Simulation summary

With r²SCAN + SOC, we obtain for Zr2Cu (space group I4/mmm, tetragonal) (r2SCAN-relaxed structure) (remark: the lattice has imaginary phonons at 295 K in one or more functionals) a product ρλ of resistivity and mean free path (constant mean free path, along a) of 14.1 ×10⁻¹⁶ Ω m², a product ρλ of resistivity and mean free path (constant mean free path, along c) of 23.0 ×10⁻¹⁶ Ω m² and a product ρλ of resistivity and mean free path (constant mean free path, from the conductivity's mean over directions) of 16.2 ×10⁻¹⁶ Ω m². Calculations on L12 Cu3Au (space group Pm-3m, cubic) with hybrid DFT (HSE06) (remark: not checked against measurements) yield a product ρλ of resistivity and mean free path (constant mean free path) of 9.49 ×10⁻¹⁶ Ω m². With hybrid DFT (HSE06), we obtain for ZrNi2Si2 (space group I4/mmm, tetragonal) (r2SCAN-relaxed structure) a product ρλ of resistivity and mean free path (constant mean free path, along a) of 11.9 ×10⁻¹⁶ Ω m², a product ρλ of resistivity and mean free path (constant mean free path, along c) of 7.23 ×10⁻¹⁶ Ω m² and a product ρλ of resistivity and mean free path (constant mean free path, from the conductivity's mean over directions) of 9.79 ×10⁻¹⁶ Ω m². With DFT-PBEsol, we obtain for CaGa2Al2 (space group I4/mmm) (r2SCAN structure) a product ρλ of resistivity and mean free path (constant mean free path, along a) of 13.8 ×10⁻¹⁶ Ω m², a product ρλ of resistivity and mean free path (constant mean free path, along c) of 32.3 ×10⁻¹⁶ Ω m² and a product ρλ of resistivity and mean free path (constant mean free path, from the conductivity's mean over directions) of 17.1 ×10⁻¹⁶ Ω m². With TASK, we obtain for NiAs-type PtBi (remark: not checked against measurements) a product ρλ of resistivity and mean free path (constant mean free path, along a) of 8.98 ×10⁻¹⁶ Ω m², a product ρλ of resistivity and mean free path (constant mean free path, along c) of 12.5 ×10⁻¹⁶ Ω m² and a product ρλ of resistivity and mean free path (constant mean free path, averaged over directions) of 9.91 ×10⁻¹⁶ Ω m². With DFT-PBEsol, we obtain for Rh3Te2 (space group Cmcm) (r2SCAN structure, axes a < c < b) a product ρλ of resistivity and mean free path (constant mean free path, along a) of 10.2 ×10⁻¹⁶ Ω m², a product ρλ of resistivity and mean free path (constant mean free path, along b) of 24.0 ×10⁻¹⁶ Ω m², a product ρλ of resistivity and mean free path (constant mean free path, along c) of 24.7 ×10⁻¹⁶ Ω m² and a product ρλ of resistivity and mean free path (constant mean free path, from the conductivity's mean over directions) of 16.6 ×10⁻¹⁶ Ω m². Calculations on Na2CdSn (space group P63/mmc) (r2SCAN structure) with r²SCAN + SOC (remark: its Fermi surface is small, so slight doping could change this greatly) yield a product ρλ of resistivity and mean free path (constant mean free path, along a) of 168 ×10⁻¹⁶ Ω m², a product ρλ of resistivity and mean free path (constant mean free path, along c) of 721 ×10⁻¹⁶ Ω m² and a product ρλ of resistivity and mean free path (constant mean free path, from the conductivity's mean over directions) of 226 ×10⁻¹⁶ Ω m². Calculations on Nb5Si3B (space group P6_3/mcm, hexagonal) (r2SCAN-relaxed structure) with DFT-PBEsol yield a product ρλ of resistivity and mean free path (constant mean free path, along a) of 17.3 ×10⁻¹⁶ Ω m², a product ρλ of resistivity and mean free path (constant mean free path, along c) of 14.3 ×10⁻¹⁶ Ω m² and a product ρλ of resistivity and mean free path (constant mean free path, from the conductivity's mean over directions) of 16.2 ×10⁻¹⁶ Ω m². Calculations on orthorhombic PtSi with RPBE (remark: not checked against measurements; the phonons aren't converged; the lattice has imaginary phonons at 295 K in one or more functionals) yield a product ρλ of resistivity and mean free path (constant mean free path, along a) of 16.0 ×10⁻¹⁶ Ω m², a product ρλ of resistivity and mean free path (constant mean free path, along b) of 17.0 ×10⁻¹⁶ Ω m², a product ρλ of resistivity and mean free path (constant mean free path, along c) of 19.3 ×10⁻¹⁶ Ω m² and a product ρλ of resistivity and mean free path (constant mean free path, averaged over directions) of 17.3 ×10⁻¹⁶ Ω m². Calculations on NiAs-type PtPb with r²SCAN + SOC (remark: not checked against measurements) yield a product ρλ of resistivity and mean free path (constant mean free path, along a) of 8.94 ×10⁻¹⁶ Ω m², a product ρλ of resistivity and mean free path (constant mean free path, along c) of 17.8 ×10⁻¹⁶ Ω m² and a product ρλ of resistivity and mean free path (constant mean free path, averaged over directions) of 10.7 ×10⁻¹⁶ Ω m². Calculations on HfWSi (space group Pnma, orthorhombic) (r²SCAN geometry, b < a < c setting) with hybrid DFT (HSE06) yield a product ρλ of resistivity and mean free path (constant mean free path, along a) of 17.7 ×10⁻¹⁶ Ω m², a product ρλ of resistivity and mean free path (constant mean free path, along b) of 31.1 ×10⁻¹⁶ Ω m², a product ρλ of resistivity and mean free path (constant mean free path, along c) of 21.9 ×10⁻¹⁶ Ω m² and a product ρλ of resistivity and mean free path (constant mean free path, from the conductivity's mean over directions) of 22.3 ×10⁻¹⁶ Ω m². Calculations on Mo2SbS2 (space group P2_1/m, monoclinic) (r²SCAN geometry, b < a < c setting) with r²SCAN + SOC yield a product ρλ of resistivity and mean free path (constant mean free path, from the conductivity's mean over directions) of 28.0 ×10⁻¹⁶ Ω m². With DFT-PBEsol, we obtain for LaPd (space group Cmcm, orthorhombic) (structure optimized with r2SCAN, axes chosen so that b > c > a) a product ρλ of resistivity and mean free path (constant mean free path, along a) of 13.3 ×10⁻¹⁶ Ω m², a product ρλ of resistivity and mean free path (constant mean free path, along b) of 16.9 ×10⁻¹⁶ Ω m², a product ρλ of resistivity and mean free path (constant mean free path, along c) of 9.40 ×10⁻¹⁶ Ω m² and a product ρλ of resistivity and mean free path (constant mean free path, from the conductivity's mean over directions) of 12.5 ×10⁻¹⁶ Ω m². Calculations on CdI2-type NiTe2 (r2SCAN-relaxed structure) with DFT-PBEsol (remark: without dispersion, so weakly bound layers or chains may lie too far apart) yield a product ρλ of resistivity and mean free path (constant mean free path, along a) of 13.2 ×10⁻¹⁶ Ω m², a product ρλ of resistivity and mean free path (constant mean free path, along c) of 14.4 ×10⁻¹⁶ Ω m² and a product ρλ of resistivity and mean free path (constant mean free path, from the conductivity's mean over directions) of 13.6 ×10⁻¹⁶ Ω m². Calculations on Al3Ir (space group P63/mmc) (r2SCAN structure) with hybrid DFT (HSE06) yield a product ρλ of resistivity and mean free path (constant mean free path, along a) of 35.5 ×10⁻¹⁶ Ω m², a product ρλ of resistivity and mean free path (constant mean free path, along c) of 20.9 ×10⁻¹⁶ Ω m² and a product ρλ of resistivity and mean free path (constant mean free path, from the conductivity's mean over directions) of 28.8 ×10⁻¹⁶ Ω m². With hybrid DFT (HSE06), we obtain for B2 PdBe (remark: not checked against measurements; the lattice has imaginary phonons at 295 K in one or more functionals) a product ρλ of resistivity and mean free path (constant mean free path) of 8.44 ×10⁻¹⁶ Ω m².